With r2SCAN meta-GGA, we obtain for a Ga atom (bonded to 4 O; 3.70 Å from the defect) at interstitial H (charge -1; as H on metal; nearest metals Ga at 1.7 Å, Zn at 1.8 Å, Ga at 3.1 Å, In at 3.4 Å and In at 3.5 Å) in low-density a-InGaZnO4 (ρ = 4.75 g/cm³) (remark: such values missed their lab check; a learned potential made the glass; usually not the lowest form at this charge) a nuclear quadrupole coupling constant C_Q of ⁷¹Ga of -16.4 MHz and an asymmetry η_Q of the quadrupole coupling tensor of 0.31.